* MgFe2B4 [#71]: r2SCAN meta-GGA magnesium electric field gradient (V_zz) 0.14 ×10²¹ V/m², Mg quadrupolar asymmetry parameter η_Q 0.04, size of the Mg NMR quadrupolar coupling C_Q 0.660 MHz, highest-frequency Mg NQR line 0.198 MHz, iron electric field gradient (V_zz) -5.67 ×10²¹ V/m², Fe quadrupolar asymmetry parameter η_Q 0.89
* Ir6Ga3Sn2B2 [#189]: r2SCAN meta-GGA density of states at the Fermi energy 0.25 per eV per atom
* TaRuBe [#189]: r2SCAN meta-GGA size of the Ru NMR quadrupolar coupling C_Q 90.8 MHz, highest-frequency Ru NQR line 25.4 MHz
* ordered Ba0.2Sr0.8O [#12]: r2SCAN meta-GGA first-order pressure coefficient of the electronic gap -16.9 meV/GPa, calculated band gap volume deformation potential 1.49 eV, calculated volume deformation potential of the minimum direct band gap 1.45 eV, bulk modulus 88.2 GPa
* C14H14N4 [#2]: HSE06 hybrid DFT calculated direct gap E_g^dir 4.38 eV, calculated band gap in the presence of spin-orbit coupling 4.31 eV
* KNaPrNbO5 [#129]: r2SCAN meta-GGA potassium electric field gradient (V_zz) 1.73 ×10²¹ V/m², K quadrupolar asymmetry parameter η_Q 0.00, size of the K NMR quadrupolar coupling C_Q 2.52 MHz, highest-frequency K NQR line 1.26 MHz, sodium electric field gradient (V_zz) 0.68 ×10²¹ V/m², Na quadrupolar asymmetry parameter η_Q 0.00
* CsTe4 [#14]: r2SCAN+rVV10 elastic stiffness constant C11 25.4 GPa, elastic stiffness constant C12 9.6 GPa, elastic stiffness constant C13 15.6 GPa, elastic stiffness constant C22 42.0 GPa, elastic stiffness constant C23 10.8 GPa, elastic stiffness constant C33 22.5 GPa
* Ni3Sb4O6F6 [#217]: r2SCAN+U K/G 2.29, v_l 4.94 km/s, v_t 2.59 km/s, average elastic wave velocity v_m 2.90 km/s, θ_Debye 358 K, κ_L,min 0.97 W/(m K)
* Ni5B2 [#15]: r2SCAN meta-GGA elastic stiffness constant C46 11.0 GPa
* Ba2Cu2Cm2Ti2O11 [#123]: r2SCAN+U net magnetisation 0.00 μB per formula unit
* MgCuSi [Imm2]: r2SCAN meta-GGA real dielectric function ε_1(633 nm) 9.3, imaginary part of the dielectric constant at a wavelength of 633 nm 22
* CrNi2Zn [#123]: r2SCAN meta-GGA largest sphere-integrated spin magnetic moment 2.60 μB
* Ca5Y [#123]: r2SCAN meta-GGA density of states at the Fermi energy 1.09 per eV per atom
* Gd5C2Cl9 [#14]: r2SCAN+rVV10 magnetisation μ_0M 0.20 T
* FePd9Al2 [#123]: r2SCAN meta-GGA Fe 3d electron count per atom (filled states) 6.3, normalized first moment of the occupied Fe 3d projected density of states about E_F -4.01 eV, Pd 4d electron count per atom (filled states) 9.3, normalized first moment of the occupied Pd 4d projected density of states about E_F -2.88 eV, Al 3p electron count per atom (filled states) 1.9, normalized first moment of the occupied Al 3p projected density of states about E_F -3.91 eV
* Y2Rh2Cu [#15]: r2SCAN meta-GGA Im ε_inter at ħω = 0.5 eV 42, Im ε_inter at ħω = 0.75 eV 40, Im ε_inter at ħω = 1 eV 34, Im ε_inter at ħω = 1.25 eV 29, Im ε_inter at ħω = 1.5 eV 23, Im ε_inter at ħω = 2 eV 21
* La2AgGa [#225]: r2SCAN meta-GGA elastic stiffness constant C11 70.3 GPa, elastic stiffness constant C12 45.6 GPa, elastic stiffness constant C44 24.6 GPa
* LaFeGa3 [#221]: r2SCAN meta-GGA gallium electric field gradient (V_zz) -13.2 ×10²¹ V/m², Ga quadrupolar asymmetry parameter η_Q 0.08, size of the Ga NMR quadrupolar coupling C_Q 54.4 MHz, highest-frequency Ga NQR line 27.3 MHz
* UNiZn [P-62m]: r2SCAN meta-GGA largest sphere-integrated spin magnetic moment 1.95 μB
* C15H19ClN2Pd [#2]: r2SCAN+rVV10 E_f -0.09 eV/atom
* ordered Sr0.75Ca0.25VO3 [#10]: HSE06 hybrid DFT maximum magnitude of the atomic-sphere moment μ(V) 0.75 μB
* ε-ferric oxide: r2SCAN+U effective DOS N_v (T = 300 K) 1.9e+20 per cm³, energy separation to the next valence band of the same spin 0.00 eV, E_VBM − E_VBM(opposite spin) 0.07 eV
* RbPaOBr4 [#12]: r2SCAN+rVV10 shifted to the HSE06 gap b-axis refractive index at 589 nm 1.84, principal refractive index at 589 nm (axis close to the bc-plane normal) 1.95, index of refraction at 589 nm for light polarized 5° from the c-axis 1.99
* SmGa2 [#191]: r2SCAN meta-GGA unscreened plasma frequency 4.65 eV, r.m.s. Fermi speed 6.84 ×10⁵ m/s, product of resistivity and mean free path 16.1 ×10⁻¹⁶ Ω m², plasma frequency along the direction where it is lowest 4.17 eV, highest plasma frequency ω_p in any direction 4.88 eV, product of resistivity and electron mean free path along the most favourable axis 15.1 ×10⁻¹⁶ Ω m²